Computed values

Compound & Case & Method & Remark & Result \\
\hline
amorphous HfO$_2$ surface at a coverage of 6.7 OH per nm² & N atom (bonded to 2 C and Si, and to Hf of the surface) of intact adsorbed SiH3(NMe2), at a coverage of 0.84/nm² & HSE06 ΔSCF on r²SCAN+rVV10 geometries & its lab check passed, but had no case like this; one small patch, and a learned potential made the glass & BE(N 1s) relative to E$_{vac}$ of the surface prior to adsorption (single-line experimental calibration) 403.96 eV \\
hydroxylated α-cristobalite SiO$_2$(101) (single silanols, 4.9 OH/nm²) & reaction O-H* + O-Zr(NMe2)3* → (O)2Zr(NMe2)2* + HNMe2 (later ligand exchange; following O-H* + Zr(NMe2)4 → O-Zr(NMe2)3* + HNMe2; the grafted Zr is bonded to one O and one OH of the surface), cell area 1.63 nm² & RPBE//r²SCAN+rVV10 & r2SCAN+rVV10 missed its lab check on barriers; the starting surface has a lower form & reaction barrier 0.03 eV; reverse activation energy relative to the adsorbed products 0.81 eV; overall activation energy (maximum energy increase from any state to any later state, including desorption) 0.03 eV \\
amorphous InGaZnO4 with 6.9 OH per nm² & surface Ga atom (bonded to 3 O, and to O of the adsorbate; 1.5 Å below the adsorbate-free surface's top heavy atom) beside the adsorbed product of the step O-SnBr3* + H2O → O-SnBr2(OH)* + HBr (earlier: SnBr4 binds at O-H and loses Br as HBr), coverage 0.86 per nm² & PBEsol ΔSCF on r²SCAN+rVV10 geometries & its lab check passed, but had no case like this; one small patch, and a learned potential made the glass; the surface is metastable, as it has a lower form; the product may have lower forms & Ga 2p3/2 chemical shift referenced to the substrate's own Ga 2p3/2 line 0.76 eV \\
β-Si3N4(0001) with 6.0 F and 6.0 NH per nm² & ligand transfer F* + AlCl(CH3)2 → Cl* + AlF(CH3)2, which hands Cl to a top Si atom (originally bonded to 3 N and 1 F), 1.50 nm² cell & ωB97M-V//r²SCAN+rVV10 with a CCSD(T) cluster correction & not checked against measurements & adsorption energy before reaction (negative if bound) -0.91 eV; overall reaction energy, separated reactants to separated products 0.40 eV \\
gaseous AsH(NHMe)2 & name: bis(methylamino)arsine & G0W0@ωB97X-D3(BJ)//ωB97X-D3(BJ) & not checked against measurements & binding energy of the occupied level numbered 13 from the HOMO, degenerate sets counted once 21.7 eV; binding energy of the occupied level numbered 14 from the HOMO, degenerate sets counted once 22.1 eV; binding energy of the occupied level numbered 15 from the HOMO, degenerate sets counted once 26.9 eV; binding energy of the occupied level numbered 16 from the HOMO, degenerate sets counted once 27.6 eV \\
the reaction 1/2 [ScI3]2(g) + 5/2 SiH4(g) → ScSi(s) + 3/2 SiI2(g) + 5 H2(g) & - & ωB97M-V with measured sublimation enthalpies and rev-vdW-DF2's formation energy of the solid & this method missed its lab check & reaction enthalpy ΔH at T = 298 K 2.96 eV \\
amorphous oxide of Ga and Zn in the atomic ratio 1:2 & O vacancy with one H 2.9 Å away (charge 0; as H on metal; the missing O was bonded to 1 Ga and 3 Zn; the metals nearest to the vacant site are Zn at 1.7 Å, Zn at 1.9 Å, Ga at 3.4 Å, Zn at 3.4 Å and Ga at 3.6 Å) & HSE06 on r²SCAN geometries & not checked against measurements; a learned potential made the glass; this form is never the stable one in HSE06 & standard deviation of the complete electron paramagnetic resonance line shape from hyperfine coupling to indium, gallium and hydrogen nuclei 1.4 mT; RMS field spread σ$_B$ of the whole In, Ga and H EPR hyperfine pattern about its center of gravity (largest single-nucleus contribution excluded) 1.1 mT; spin PR (fraction of the ~160-atom supercell) 0.039 \\
free sheet of graphene & etch step O2(g) → 2 O (each on 2 C) (O2 breaking its O-O bond), 1.30 nm² supercell & r²SCAN+rVV10 & - & O–O distance at the saddle point, bond broken by the reaction 1.90 angstrom; lower bound on the barrier's imaginary frequency along the reaction coordinate at the transition state 414 1/cm \\
reactant-side complex (gas-phase protolysis, In(OH)Cl$_2$ + H$_2$O → In(OH)$_2$Cl + HCl) & 2S+1 = 1 & ωB97X-D3(BJ) & - & ΔS(298 K, 1 bar) relative to separated reactants -132.7 J/(mol K); Hirshfeld group charge Q of the atoms originating from the first reactant -0.20 e \\
the aqueous cleavage of the Ge-Si bond of Ge(OH)F2-SiH3 (a cluster model of SiGe) by F⁻ & 3 further explicit waters, etchant at 1 mol/L, associative path & ωB97M-V/SMD//B3LYP-D4 & this method missed its lab check; the change with temperature is unreliable; ωB97M-V's barriers for Ge and SiGe are far above those from measured etch rates & largest free energy barrier at 80 °C measured from the reactants or any preceding minimum 163.0 kJ/mol; log10 of the per-bond transition state theory rate in s⁻¹ at 80 °C in 1 M etchant -11.2 \\
interstitial H near the interface of amorphous Al2O3 on ZnO(11-20) & 1.9 Å into the amorphous Al2O3 from interface 1, bonded to 1 O at charge +1, bonded to 1 Al at charge -1 & TASK & one site in one model; one charge is only metastable; the same calculation in HSE06 missed its lab check & E$_t$ − E$_v$ (+1/0), ZnO 4.66 eV; E$_t$ − E$_v$ (+1/-1), ZnO 2.64 eV \\
reaction TiF$_4$* + Al* → TiF$_3$* + AlF* on Al-terminated Al$_3$Ti(110) precovered with 17.1 Al per nm² & supercell area of 1.4 nm² & harmonic transition-state theory on optB88-vdW//rev-vdW-DF2 & the same calculation in rev-vdW-DF2 missed its lab check on clean surfaces' barriers; the surface itself rearranges; the layer rearranges into a higher form than its reference, and a lower one may exist; a structure isn't fully relaxed; the barrier may be too low, as DFT didn't follow the whole path; DFT didn't follow the whole path; may be too fast, as any rise to the separated fragments isn't counted & base-10 logarithm of the per-site forward rate constant in s⁻¹ at 200 °C and unit coverages 10.9; base-10 logarithm of the per-site forward rate constant in s⁻¹ at 300 °C and unit coverages 11.2; base-10 logarithm of the per-site forward rate constant in s⁻¹ at 400 °C and unit coverages 11.3 \\
hydroxylated α-Al2O3(0001), with 15.3 bridging OH per nm², then modified (OH replaced by Cl: 15.3 per nm²) & recoil ejection of Al2Cl5 from the surface, Al$_2$Cl$_5$ given 3.395 eV along the outward surface normal as one unit, bound by 2 Al-Cl bonds, Al 1.71 Å beneath the top atom, 1.37 nm² cell, T = 0 K, one MD run, leaving fragment counted as the kicked atoms and any ligands that stayed on them, without those that detached & r²SCAN molecular dynamics & - & restoring force acting on the outgoing fragment, t = 32.04 fs 1.02 eV/Å; restoring force acting on the outgoing fragment, t = 65.04 fs 0.68 eV/Å; restoring force acting on the outgoing fragment, t = 98.04 fs 0.63 eV/Å; restoring force acting on the outgoing fragment, t = 137.04 fs 0.43 eV/Å; restoring force acting on the outgoing fragment, t = 176.04 fs 0.63 eV/Å; restoring force acting on the outgoing fragment, t = 218.04 fs 0.53 eV/Å \\
N_O with added H near the a-HfO$_2$/a-In$_3$GaZn$_2$O$_8$ interface & 0.5 Å from interface 1 on the amorphous In$_3$GaZn$_2$O$_8$ side & r²SCAN & one site in one model; the passivant doesn't stay bonded at the defect; this method missed its lab check & r(O-H) at charge +6 0.968 angstrom; O-H stretch harmonic vibrational frequency in the +6 charge state 3714 1/cm; anharmonic O-H stretch wavenumber, charge state +6 3536 1/cm; harmonic O-D stretch wavenumber at charge state +6 2704 1/cm; anharmonic O-D stretch wavenumber at charge state +6 2609 1/cm \\
O-covered (5.1 per nm²) rearranged C54-TiSi$_2$(001), starting from the bare surface & reaction 1/2 O2(g) → O(surface), 1.57 nm² supercell & r²SCAN+rVV10 & not checked against measurements; a rebuilt layer, which a real surface needn't reach & mean reaction energy between zero coverage and this coverage -4.23 eV; coverage-averaged reaction energy, 3.8 nm⁻² → this coverage -4.16 eV \\
amorphous GeO2 & reaction Ge-O + NH3 → Ge-NH2 + H-O of one molecule with one Ge-O bond, lowest found in a search over such bonds & PBE0-D3(BJ) on r²SCAN+rVV10 geometries & barely checked against measurements; a learned potential made the glass; probably about 0.2 eV too low, to judge by coupled cluster on molecules; not counting bonds whose product is barely a minimum & TS energy (relative to the isolated molecule and bare glass) 0.01 eV \\
pristine W(110) & ordered monolayer of the carboxylic acid C12H24O3 (R-COOH → RCOO* + ½ H2, R = 11-hydroxyundecyl), packing density 4.72 molecules/nm², 1 per supercell & optB88-vdW on rev-vdW-DF2 geometries & this kind of calculation missed its lab check; such changes were mostly too negative; noisy by about 0.05 eV; a carboxylate has bent over, and binds through its carbon too & work function change upon coating -0.53 eV \\
the aqueous cleavage of the Ge-Ge bond of Ge(GeH3)(OH)F-GeH3 (a cluster model of germanium) by HF2⁻ & 3 further explicit waters, etchant at 1 mol/L, associative path & PBE0-D3(BJ)/SMD//B3LYP-D4 & this method missed its lab check & relative Gibbs energy of the pre-reactive complex (25 °C, separated reactants as zero) 16.4 kJ/mol; G$_{rel}$ of the 1st intermediate (adduct, T = 25 °C, referenced to separated reactants) 24.4 kJ/mol; Gibbs free energy of the second intermediate (bond cleaved, new group on the central atom) relative to the separated reactants at 25 °C 116.5 kJ/mol; relative Gibbs energy of the third transition state (hydrogen transfer, 25 °C, separated reactants = 0) 124.0 kJ/mol; product-complex free energy at 25 °C, referenced to the free reactants 14.9 kJ/mol \\
aqueous conversion of [RuO2(C4H4O6)(H2O)] (trigonal bipyramidal, triplet, ligand bound by 1 alcohol O and 1 carboxyl O, protonated at alcohol O and carboxyl O) to [RuO2(C4H4O6)(H2O)2] (octahedral, triplet, ligand bound by 1 alcohol O and 1 carboxyl O, protonated at alcohol O and carboxyl O) & balanced by liquid water; ligand, in any protonation state: L-tartrate & PBE0-D3(BJ)/SMD//B3LYP-D4 with no outer waters & not checked against measurements & change in standard Gibbs free energy at 25 °C 21.9 kJ/mol \\
amorphous mixed oxide of indium, gallium and zinc in the atomic proportions 1:2:1 & Zn atom (bonded to 5 O; to 4 O without the defect; 2.57 Å from the defect) at interstitial H (charge -1; as a hydroxyl; nearest metals Zn at 2.3 Å, Zn at 2.4 Å, Zn at 2.6 Å, Ga at 2.8 Å and Ga at 3.5 Å) & r²SCAN & not checked against measurements; a learned potential made the glass; metals trap two of the electrons, and in HSE06 such forms are almost never as stable as charge +1; includes a lasting rearrangement of the glass; without the cell's charged background, about 0.2 eV higher per unit of positive charge; with the core hole its sign may differ & Zn 1s binding energy shift without final-state effects, relative to the Zn average in the defect-free film -0.25 eV; defect-induced initial-state shift in the Zn 1s binding energy of the same atom 0.12 eV \\
Ge(110) with one H on each top Ge atom & etch step (*Ge)(*GeH)GeF2 + F(g) → (*GeH)GeF3 + *Ge• (F• breaking the Ge-Ge back bond; once the site has reacted with 1 HF), 1.36 nm² supercell & rev-vdW-DF2//r²SCAN+rVV10 & not checked against measurements & reaction energy relative to the separated reactants -3.75 eV \\
CH$_3$C(CH$_2$)CH$_3$/RuAl(110) with mixed Al/Ru termination & - & detailed balance with unit sticking on optB88-vdW//rev-vdW-DF2 & the same calculation in rev-vdW-DF2 missed its lab check on binding energies & log₁₀ of the desorption rate coefficient in s⁻¹ at 200 °C 5.0; log₁₀ of the desorption rate coefficient in s⁻¹ at 300 °C 7.2; log₁₀ of the desorption rate coefficient in s⁻¹ at 400 °C 8.7 \\
SiO$_2$/strained-Si$_{0.75}$Ge$_{0.25}$(001) (in-plane lattice constant of Si) & O atom (bonded to 2 Si at 1.61 to 1.68 Å with an angle of 134°; 3.3 Å from the defect's centre; 0.8 Å into the amorphous SiO2 from the interface) at a Si dangling bond (backed by three Si) (charge -1; 0.5 Å into the Si0.75Ge0.25 from the interface) in a stack & PBEsol ΔSCF on HSE06 geometries & atoms' shifts narrowly missed their lab check; one small model of the interface; the alloy is an ordered stand-in & O 1s core-level shift relative to the same atom in the defect-free structure -0.47 eV; initial-state component of the O 1s CLS vs. the same atom in the defect-free cell -0.47 eV; final-state contribution to the O 1s core-level shift relative to the same atom without the defect 0.00 eV \\
monoclinic gallium(III) oxide & Se incorporated on the O sublattice ($\mathrm{Se_{O}}$), O site, CN = 3 (Ga), d$_{avg}$ = 1.91 Å, M = 0 μB (q = +4), 1 μB (q = +3), metastable at q = +4 & DD-r²SCAN & it has rearranged away from the named sites; a lower electronic state was found; one charge is never the lowest (negative U); an unsure charge correction; the host also self-traps holes; such values missed their lab check & vertical excitation energy from the VBM to the defect level, initial charge state +4 4.37 eV \\